Calculated properties

1. c-boron phosphide, (110) face, thickness t = 11.2 Å: r2SCAN+D3(BJ) CBM depth below vacuum 5.27 eV
2. Cu2Sb-type MnAlGe (P4/nmm), (100) surface, 5.8 Å film: PBE WF 4.55 eV
3. zinc-blende AlAs (F-43m), (110) surface, 6.1 Å film: PBE mean nearest-neighbour distance 2.468 Å, film thickness measured between the outermost atomic centers 4.506 Å, shortest interatomic contact 2.453 Å
4. MgCd2Hg3S6 (magnesium cadmium mercury sulfide) (Cm), neutral Hg vacancy defect (site 1 of 2), cell size N_atoms = 36: HSE06 (remark: doubtful: the k-mesh, or the interpolation on it, may be too coarse) theoretical widest DOS gap near the Fermi level EF 1.195 eV, total spin moment per cell 2 μ_B, largest local spin magnetic moment μ_spin 0.208 μ_B
5. Ge3Sn3N8 (Pm): MACE-MPA-0 (machine-learned potential) transverse sound velocity vt of the polycrystalline aggregate 2.824 km/s, Debye temperature derived from elastic moduli 385.5 K
6. intermetallic RhPt (R-3m): r²SCAN DOS within ~0.4 eV of EF 1.512 states/eV per atom
7. ordered Sc0.75In0.25N (C2/m): PET-OMAD-S+D3(BJ) (machine-learned potential) mean atomic volume 11.2 Å^3/atom
8. intermetallic Ag2NiSn (P4/nmm), (100) face, thickness t = 8.3 Å: PBE DOS within ~0.2 eV of EF 0.468 states/eV per atom
9. TiMoN2 (P-3m1), (10-10) surface, 9.7 Å film: PBE DOS within ~0.2 eV of EF 0.436 states/eV per atom
10. zinc telluride (F-43m): PBE0@PBE theoretical widest DOS gap near the Fermi level EF 2.751 eV, theoretical HOMO-LUMO energy gap ΔEHL 2.751 eV [measured: band gap 2.3 eV (zincblende)]
11. B2BaO7Sc2 (R32): r²SCAN effective mass of electrons 0.64 m_e
12. Bi3S2SbSeTe3 (Cm): PET-MAD-S 1.6+D3(BJ) (machine-learned potential) Hill-averaged shear modulus GH 15.59 GPa, E_VRH 39.86 GPa, frequency of the highest optical mode at Γ in the computed cell 232.7 cm-1, E_mix (ref. Bi3SbS3Te3 and Bi3SbSe3Te3, both Cm) -4.591 meV/atom
13. NaBiO2 (sodium bismuth oxide) (C2/c), (001) face, thickness t = 7.2 Å: HSE06@PBE theoretical energy band gap 2.21 eV
14. Y3ScAl2N6 (yttrium scandium aluminum nitride) (C2): PBE effective mass of electrons 0.31 m_e
15. ordered Zr0.5Ti0.5Si, (100) thin film, around 8 Å in thickness, indices relative to the ordered structure's axes: MS2 WF 3.68 eV
16. ordered Mg0.5Zn0.5O (P3m1), (11-20) face, thickness t = 6.5 Å: PBEsol mean nearest-neighbour distance 1.908 Å, film thickness measured between the outermost atomic centers 4.999 Å, shortest interatomic contact 1.868 Å
17. wurtzite CdTe (P63mc), (10-10) surface, 8.1 Å film: HSE06@PBE CBM depth below vacuum 3.75 eV [measured: CdTe (F-43m): electron affinity 4.28 eV (p-type)]
18. Pd5AlI2 (palladium aluminum iodide), two-dimensional structure: r²SCAN (remark: doubtful) DOS within ~0.4 eV of EF 0.400 states/eV per atom
19. TiCoNiSi6 (I4mm), (100) surface, 5.4 Å film: LDA surface formation energy 1.79 J m⁻²
20. RhIrO4 (rhodium iridium oxide) (Cmmm), (100) face, thickness t = 6.4 Å: r²SCAN (remark: doubtful: it includes the strain energy of another functional's geometry) surface formation energy 1.84 J m⁻²
21. chalcopyrite magnesium silicon nitride (I-42d), Al atom occupying a Si lattice site, 25% Al substitution: LDA total spin moment per cell 0.999 μ_B, largest local spin magnetic moment μ_spin 0.077 μ_B
22. BN, O substituting for N in a sheet, 1 in 16: r²SCAN theoretical HOMO-LUMO energy gap ΔEHL 0.000 eV
23. Zr2GeSiO8 (I-4): LAK (remark: doubtful: it includes the strain energy of another functional's geometry) formation enthalpy -3.15 eV per atom
24. ordered Bi2S1.5Te1.5 (C2/m), two-dimensional structure, 2 monolayers: PBE+D3(BJ) cleaving energy 0.36 J m⁻²
25. TaTe4 (P4/mcc), (100) surface, 19.9 Å film: r²SCAN surface formation energy 0.11 J m⁻²
26. orthorhombic Ni3Ta: PBEsol DOS within ~0.2 eV of EF 0.616 states/eV per atom
27. KHg2 (Imma), (100) surface, 10.2 Å film: r2SCAN+SOC WF 2.99 eV
28. intermetallic Ru3Ga (P63/mmc): PBEsol a 5.390 Å, length of lattice vector c 4.303 Å
29. YPtBi (F-43m), (110) surface, 11.9 Å film: PBEsol WF 3.68 eV
30. GeNiPdSi (P21/m), (010) face, thickness t = 3.4 Å: PET-OMat-S (machine-learned potential) surface formation energy 1.17 J m⁻²
31. sodium iron arsenide, (100) thin film, thickness t ≈ 14 Å (ordered-cell indices), Pb substitution at the outermost As sites: PBE (remark: doubtful: the cells may be in different spin or electronic states, so their differences needn't come from the stated change) WF 3.54 eV
32. MoN (P63/mmc): LDA DOS within ~0.4 eV of EF 0.404 states/eV per atom